compound  theory  remark  result
a single Ru adatom on Ag(111) under 1.5% of biaxial compression  transition-state theory on r2SCAN+rVV10  not checked against measurements; only a scale, as the barrier is under 3 kT  single-path hopping rate in the most favorable direction at 25 °C 4.6e+11 s⁻¹; single-path hopping rate in the most favorable direction at 100 °C 5.9e+11 s⁻¹; single-path hopping rate in the most favorable direction at 250 °C 7.9e+11 s⁻¹; single-path hopping rate in the most favorable direction at 400 °C 9.2e+11 s⁻¹
isolated Mn(ads) on biaxially strained Mo(110) (ε = −1.5%, compressive)  transition-state theory on r2SCAN+rVV10  not checked against measurements  single-path hopping rate in the most favorable direction at 25 °C 7e+07 s⁻¹; single-path hopping rate in the most favorable direction at 100 °C 5.6e+08 s⁻¹; single-path hopping rate in the most favorable direction at 250 °C 6e+09 s⁻¹; single-path hopping rate in the most favorable direction at 400 °C 2.2e+10 s⁻¹
a single Ni adatom on Rh(100)  transition-state theory on RPBE with r2SCAN+rVV10's prefactor  the same calculation in r2SCAN+rVV10 missed its lab check on barriers  single-path hopping rate in the most favorable direction at 25 °C 3.4 s⁻¹; single-path hopping rate in the most favorable direction at 100 °C 900 s⁻¹; single-path hopping rate in the most favorable direction at 250 °C 520000 s⁻¹; single-path hopping rate in the most favorable direction at 400 °C 1.8e+07 s⁻¹
isolated W(ads) on biaxially strained Al(111) (ε = −3%, compressive)  transition-state theory on PBEsol  not checked against measurements; the adatom is metastable, as it's lower once it enters or rearranges the surface; the prefactor is assumed, and may be tenfold off  single-path hopping rate in the most favorable direction at 25 °C 250 s⁻¹; single-path hopping rate in the most favorable direction at 100 °C 38000 s⁻¹; single-path hopping rate in the most favorable direction at 250 °C 1.3e+07 s⁻¹; single-path hopping rate in the most favorable direction at 400 °C 3.5e+08 s⁻¹
W adatom on Hf(0001)  transition-state theory on r2SCAN+rVV10 with PBEsol's prefactor  this method missed its lab check on barriers; functionals disagree on its spin; the slab's magnetism may be an artefact  single-path hopping rate in the most favorable direction at 25 °C 5.3e+10 s⁻¹
isolated Ni(ads) on biaxially strained Ru(0001) (ε = −3%, compressive)  transition-state theory on RPBE with r2SCAN+rVV10's prefactor  not checked against measurements  single-path hopping rate in the most favorable direction at 25 °C 3.8e+09 s⁻¹; single-path hopping rate in the most favorable direction at 100 °C 1.5e+10 s⁻¹; single-path hopping rate in the most favorable direction at 250 °C 7.4e+10 s⁻¹; single-path hopping rate in the most favorable direction at 400 °C 1.8e+11 s⁻¹
O adatom on Cu(110)  transition-state theory on r2SCAN+rVV10  this method missed its lab check on barriers  single-path hopping rate in the most favorable direction at 25 °C 8.3e+09 s⁻¹; single-path hopping rate in the most favorable direction at 100 °C 2.6e+10 s⁻¹; single-path hopping rate in the most favorable direction at 250 °C 9.3e+10 s⁻¹
single Na atom adsorbed on monolayer 1T-HfS₂  transition-state theory on HSE06//r2SCAN+rVV10 with r2SCAN+rVV10's prefactor  the same calculation in r2SCAN+rVV10 missed its lab check on barriers; the program warned about an electronic state; may depend on the cell and k-mesh; only a scale, as the barrier is under 3 kT  single-path hopping rate in the most favorable direction at 250 °C 1.7e+11 s⁻¹; single-path hopping rate in the most favorable direction at 400 °C 3.1e+11 s⁻¹
single Cu adatom on 1.5% biaxially tensile-strained Au(111)  transition-state theory on r2SCAN+rVV10  not checked against measurements  single-path hopping rate in the most favorable direction at 25 °C 3e+10 s⁻¹; single-path hopping rate in the most favorable direction at 100 °C 7.5e+10 s⁻¹
single gallium atom on the clean, distorted (100) face of cubic TaN  transition-state theory on RPBE with rev-vdW-DF2's prefactor  the same calculation in r2SCAN+rVV10 missed its lab check on barriers; a soft, vacancy-free slab, unlike the real crystal  single-path hopping rate in the most favorable direction at 25 °C 2.2e+06 s⁻¹; single-path hopping rate in the most favorable direction at 100 °C 3.3e+07 s⁻¹; single-path hopping rate in the most favorable direction at 250 °C 7.2e+08 s⁻¹; single-path hopping rate in the most favorable direction at 400 °C 4e+09 s⁻¹
single Mn adatom on 3% biaxially tensile-strained Pt(111)  transition-state theory on RPBE with PBEsol's prefactor  not checked against measurements; only a scale, as the barrier is under 3 kT  single-path hopping rate in the most favorable direction at 400 °C 2.6e+11 s⁻¹
Pd_1 on clean RuAl(110)  transition-state theory on r2SCAN+rVV10 with rev-vdW-DF2's prefactor  this method missed its lab check on barriers; the program warned about an electronic state; the slab's magnetism may be an artefact  single-path hopping rate in the most favorable direction at 25 °C 7100 s⁻¹; single-path hopping rate in the most favorable direction at 100 °C 360000 s⁻¹; single-path hopping rate in the most favorable direction at 250 °C 3.2e+07 s⁻¹; single-path hopping rate in the most favorable direction at 400 °C 3.9e+08 s⁻¹
Al_1 on clean RuO₂(110)  transition-state theory on rev-vdW-DF2  the same calculation in r2SCAN+rVV10 missed its lab check on barriers  single-path hopping rate in the most favorable direction at 25 °C 210000 s⁻¹; single-path hopping rate in the most favorable direction at 100 °C 1.1e+07 s⁻¹; single-path hopping rate in the most favorable direction at 250 °C 1e+09 s⁻¹; single-path hopping rate in the most favorable direction at 400 °C 1.3e+10 s⁻¹
single Au adatom on 3% biaxially tensile-strained Ti(0001)  transition-state theory on r2SCAN+rVV10 with PBEsol's prefactor  not checked against measurements  single-path hopping rate in the most favorable direction at 25 °C 1.2e+10 s⁻¹; single-path hopping rate in the most favorable direction at 100 °C 3.1e+10 s⁻¹
a single F adatom on monolayer WS2  transition-state theory on r2SCAN+rVV10  this method missed its lab check on barriers  single-path hopping rate in the most favorable direction at 25 °C 38000 s⁻¹; single-path hopping rate in the most favorable direction at 100 °C 1.6e+06 s⁻¹; single-path hopping rate in the most favorable direction at 250 °C 1.2e+08 s⁻¹; single-path hopping rate in the most favorable direction at 400 °C 1.3e+09 s⁻¹
single Au adatom on 1.5% biaxially tensile-strained W(110)  transition-state theory on RPBE with r2SCAN+rVV10's prefactor  not checked against measurements  single-path hopping rate in the most favorable direction at 25 °C 6.3e+08 s⁻¹; single-path hopping rate in the most favorable direction at 100 °C 2.8e+09 s⁻¹; single-path hopping rate in the most favorable direction at 250 °C 1.5e+10 s⁻¹; single-path hopping rate in the most favorable direction at 400 °C 3.8e+10 s⁻¹